Task: estimate the DFT-r2SCAN result for monoclinic La₂Ga₂Si (C2/m).
Answer: electrons per atom (filled shells, La 5d) 2.2, band centre from the Fermi level (filled shells, La 5d) -1.83 eV, electrons per atom (filled shells, La 4f) 0.1, band centre from the Fermi level (filled shells, La 4f) -1.52 eV, electrons per atom (filled shells, Ga 4s) 1.1 and band centre from the Fermi level (filled shells, Ga 4s) -6.43 eV

Task: estimate the r2SCAN+U result for trigonal MnSnVF₆ (P3̄1c).
Answer: electrons per atom (filled shells, Mn 3d) 5.1, band centre from the valence band top (filled shells, Mn 3d) -3.78 eV, electrons per atom (filled shells, Sn 5s) 1.9, band centre from the valence band top (filled shells, Sn 5s) -5.38 eV, electrons per atom (filled shells, Sn 5p) 0.6 and band centre from the valence band top (filled shells, Sn 5p) -7.07 eV

Task: estimate the DFT-r2SCAN result for BaLaAg2 (Pmn21).
Answer: electrons per atom (filled shells, Ba 5p) 6.0, band centre from the Fermi level (filled shells, Ba 5p) -14.26 eV, electrons per atom (filled shells, La 5d) 2.4, band centre from the Fermi level (filled shells, La 5d) -1.57 eV, electrons per atom (filled shells, La 4f) 0.1 and band centre from the Fermi level (filled shells, La 4f) -1.94 eV

Q: What does r2SCAN+U give for orthorhombic Ba₂CeYO₅ (Cmc2₁)?
A: The electrons per atom (filled shells, Ba 5p) is 5.8, the band centre from the valence band top (filled shells, Ba 5p) is -13.29 eV, the electrons per atom (filled shells, Ce 5d) is 1.4, the band centre from the valence band top (filled shells, Ce 5d) is -4.48 eV, the electrons per atom (filled shells, Ce 4f) is 1.1 and the band centre from the valence band top (filled shells, Ce 4f) is -0.66 eV.

Task: estimate the r2SCAN+rVV10 result for MgSn4Te5 (R-3m).
Answer: electrons per atom (filled shells, Sn 5s) 1.9, band centre from the Fermi level (filled shells, Sn 5s) -6.80 eV, electrons per atom (filled shells, Sn 5p) 1.9, electrons per atom (filled shells, Te 5s) 1.8, band centre from the Fermi level (filled shells, Te 5s) -11.97 eV and electrons per atom (filled shells, Te 5p) 4.5

Q: What does r2SCAN+rVV10 give for Sc5SiTe5 (C2/m)?
A: The electrons per atom (filled shells, Sc 3d) is 1.8, the band centre from the Fermi level (filled shells, Sc 3d) is -2.81 eV, the electrons per atom (filled shells, Si 3p) is 3.5, the band centre from the Fermi level (filled shells, Si 3p) is -2.08 eV, the electrons per atom (filled shells, Te 5s) is 1.7 and the band centre from the Fermi level (filled shells, Te 5s) is -11.90 eV.

Q: What does DFT-r2SCAN give for monoclinic Ba₂Ir₂Ga₂B (C2/m)?
A: The electrons per atom (filled shells, Ga 4p) is 2.5, the band centre from the Fermi level (filled shells, Ga 4p) is -2.16 eV, the electrons per atom (filled shells, B 2p) is 2.4 and the band centre from the Fermi level (filled shells, B 2p) is -3.20 eV.

Q: What does DFT-r2SCAN give for hexagonal Sr₂Au₃Ga₆ (P6̄2m)?
A: The electrons per atom (filled shells, Au 5d) is 9.6, the band centre from the Fermi level (filled shells, Au 5d) is -5.15 eV, the electrons per atom (filled shells, Ga 4s) is 1.3, the band centre from the Fermi level (filled shells, Ga 4s) is -6.12 eV, the electrons per atom (filled shells, Ga 4p) is 2.3 and the band centre from the Fermi level (filled shells, Ga 4p) is -3.14 eV.

Task: estimate the DFT-r2SCAN result for Zr4CoSi (P4/mcc).
Answer: electrons per atom (filled shells, Zr 4d) 3.1, band centre from the Fermi level (filled shells, Zr 4d) -1.55 eV, electrons per atom (filled shells, Co 3d) 7.9, band centre from the Fermi level (filled shells, Co 3d) -1.87 eV, electrons per atom (filled shells, Si 3p) 3.0 and band centre from the Fermi level (filled shells, Si 3p) -2.87 eV

Q: What does DFT-r2SCAN give for monoclinic Ti₃Co₄As₄ (Pm)?
A: The electrons per atom (filled shells, As 4p) is 3.8 and the band centre from the Fermi level (filled shells, As 4p) is -4.52 eV.

Q: What does DFT-r2SCAN give for PaPd6In (P4/mmm)?
A: The electrons per atom (filled shells, In 5s) is 1.2, the band centre from the Fermi level (filled shells, In 5s) is -5.98 eV, the electrons per atom (filled shells, In 5p) is 1.9 and the band centre from the Fermi level (filled shells, In 5p) is -3.97 eV.

Task: estimate the DFT-r2SCAN result for BaCu2GaSn (P4/nmm).
Answer: electrons per atom (filled shells, Ba 5p) 6.0, band centre from the Fermi level (filled shells, Ba 5p) -13.53 eV, electrons per atom (filled shells, Cu 3d) 9.7, band centre from the Fermi level (filled shells, Cu 3d) -3.16 eV, electrons per atom (filled shells, Ga 4s) 1.5 and band centre from the Fermi level (filled shells, Ga 4s) -6.33 eV